First-principles data

Formula & Symmetry & Functional & Eu magnetic moment [μ_B] \\
\hline
BiEuSr2O6 & #148 & DFT-r2SCAN & 5.92 \\